Calculated properties

Crystal; Symmetry; Case; Functional; Remark; Result; lab value
Cu3Li; I4/mmm; neutral Li antisite on the Cu site (site 1 of 2), periodic cell with 32 atoms; r2SCAN; doubtful; density of states within about 0.4 eV of the Fermi energy 0.301 states/eV per atom; -
wurtzite InN; P63mc; (11-20) surface plane, t_film = 9.0 Å; B3LYP; -; conduction band minimum below the vacuum level 4.62 eV; InN (P63mc): electron affinity = 5.8 eV (approximate)
Ga4S3Se; Imm2; neutral S antisite on the Se site, periodic cell with 32 atoms; LDA; -; "theoretical largest eigenvalue gap in the neighborhood of the Fermi level 1.139 eV; theoretical electronic gap between occupied and empty levels 1.139 eV"; -
As2AuBa2Pt; P-6m2; neutral Au vacancy, relative to the pure elements, supercell of 24 atoms; PBEsol; -; ΔE_f 1.26 eV; -
C3Si5; P-43m; neutral Si antisite on the C site, 32-atom simulation cell, Si-rich chemical potentials; PET-OMat-S (machine-learned potential); -; ΔE_f 1.12 eV; -
CrNbO4; I-4m2; (100) surface plane, t_film = 3.9 Å; r2SCAN; -; conduction band minimum below the vacuum level 4.17 eV; -
delafossite CuInO2; R-3m; (11-20) surface plane, t_film = 5.0 Å; MACE-MPA-0+D3(BJ) (machine-learned potential); -; surface energy per unit area 1.16 J/m^2; -
IrPtSi2; P21/m; (010) surface, 7.1 Å film; WC; doubtful: it includes the strain energy of another functional's geometry; surface energy per unit area 2.12 J/m^2; -
Br2CsK; R-3m; (11-20) surface plane, t_film = 7.5 Å; HSE06; -; theoretical band gap 4.53 eV; -
wolframite-type ScTaO4; P2/c; -; PBEsol; -; "density 6.917 g/cm3; avg. NN distance r_NN 1.955 Å; a-axis length 4.804 Å; lattice constant b 5.679 Å; c lattice constant 5.104 Å; β angle of the conventional unit cell 91.43 °"; -
AgAu3Pd2; C2/m; -; SevenNet-0 (machine-learned potential); -; cell volume per atom 17.1 Å³/atom; -
Ba2O6SnZr; P4/mmm; In-for-Zr substitution, on 1 of 4 sublattice sites; HSE06; doubtful; "total spin moment per cell 0.008 Bohr magnetons; largest atomic spin magnetic moment 0.063 Bohr magnetons"; -